Simulation summary

Formula	Space group	Case	Functional	Result
MnFeAl	P4/nmm	(100) surface, 4.2 Å film	PET-OMat-S (machine-learned potential)	surface energy 2.35 J/m2
NaCuCd4In2S8	Amm2	-	HSE	onset of strong absorption (10 per μm) 2.874 eV; reflectance at 589 nm 22.50 %; refractive index at 589 nm 2.785; extinction coefficient at 589 nm 0.218; refractive index at 193 nm 2.722; extinction coefficient at 193 nm 1.297